Calculated properties

DFT-PBEsol gives the (110) surface of Ni2ZnCu (Fm-3m) (6.0 Å film) an E_surf of 2.01 J/m².

vdW-DF-cx gives a CdHgZn2S4(11-20) slab (P3m1, No. 156) (film thickness 10.0 Å) (remark: doubtful: it includes the strain energy of another functional's geometry) an E_surf of 0.52 J/m².

DFT-r2SCAN gives an AgCoO2(11-20) slab (R-3m, No. 166) (film thickness 4.3 Å) an E_surf of 1.77 J/m².

MACE-MPA-0 (machine-learned potential) predicts that a TiSb2(1 0 1) slab (I4/mcm, No. 140) (film thickness 8.7 Å) has an E_surf of 0.80 J/m².

Experimentally, Mo (Im-3m) has a mean surface energy of 1.96 J/m² (solid at melting point). r²SCAN+D3(BJ)-ATM+SOC gives a Mo(1 1 0) slab (film thickness 4.5 Å) an E_surf of 3.22 J/m².

PET-OMat-S+D3(BJ) (machine-learned potential) gives an In2Ga2AlP5(11-20) slab (R3m, No. 160) (film thickness 8.0 Å) an E_surf of 0.88 J/m².

DFT-PBE predicts that an IrRhZnGe(1 1 0) slab (F-43m, No. 216) (film thickness 4.3 Å) has an E_surf of 1.29 J/m².

DFT-PBEsol predicts that a PbWS4(0 0 1) slab (I41/a, No. 88) (film thickness 11.6 Å) has an E_surf of 0.13 J/m².

PET-OMat-S (machine-learned potential) gives a L10 NiCu(1 1 0) slab (P4/mmm, No. 123) (film thickness 6.9 Å) an E_surf of 2.03 J/m².

PET-OMat-S (machine-learned potential) predicts that an orthorhombic CsAgCl2(0 0 1) slab (film thickness 11.6 Å) has an E_surf of 0.10 J/m².

In experiments on Nb (Im-3m), the mean surface energy is 2.1 J/m² (high temperature, printed temperature unit doubtful). EAM (force field) predicts that a Nb(0 0 1) slab (film thickness 9.9 Å) has an E_surf of 2.35 J/m².

SevenNet-l3i5 (machine-learned potential) gives the (100) surface of SrAuSi3 (I4mm) (4.5 Å film) an E_surf of 0.54 J/m².

revPBE predicts that a WGeSi(1 0 0) slab (I4mm, No. 107) (film thickness 8.2 Å) (remark: doubtful: it includes the strain energy of another functional's geometry) has an E_surf of 2.10 J/m².

DFT-PBEsol gives the (110) surface of CoRuAl2 (P4/mmm) (10.3 Å film) an E_surf of 2.47 J/m².

DFT-PBEsol predicts that a SnZnSi2O6(0 0 1) slab (C2/c, No. 15) (film thickness 7.7 Å) has an E_surf of 0.77 J/m².

DFT-PBEsol predicts that a HfW2CrN2(1 1 0) slab (P4mm, No. 99) (film thickness 6.4 Å) (remark: doubtful: it includes the strain energy of another functional's geometry) has an E_surf of 2.44 J/m².

DFT-PBEsol gives a Mg2ZnO3(0 1 0) slab (Immm, No. 71) (film thickness 4.2 Å) an E_surf of 0.92 J/m².

PET-OMAD-S (machine-learned potential) gives a MgZnSe2(11-20) slab (P3m1, No. 156) (film thickness 8.2 Å) an E_surf of 0.37 J/m².

DFT-PBEsol gives a costibite CoSbS(1 0 0) slab (film thickness 5.4 Å) an E_surf of 1.29 J/m².

WC predicts that a Hf2RuNi(1 1 0) slab (P4/mmm, No. 123) (film thickness 8.9 Å) (remark: doubtful: it includes the strain energy of another functional's geometry) has an E_surf of 2.18 J/m².

SevenNet-l3i5 (machine-learned potential) gives an InAlN2(11-20) slab (P3m1, No. 156) (film thickness 8.3 Å) an E_surf of 1.20 J/m².

revPBE gives the (110) surface of B2 YAu (Pm-3m) (7.6 Å film) (remark: doubtful: it includes the strain energy of another functional's geometry) an E_surf of 0.96 J/m².

rigid-ion Morse (force field) predicts that an α-PbO2-type SnO2(1 0 0) slab (Pbcn, No. 60) (film thickness 4.8 Å) has an E_surf of 2.62 J/m².

SevenNet-l3i5 (machine-learned potential) gives a FeB-type TiSi(0 0 1) slab (Pnma, No. 62) (film thickness 9.9 Å) an E_surf of 2.36 J/m².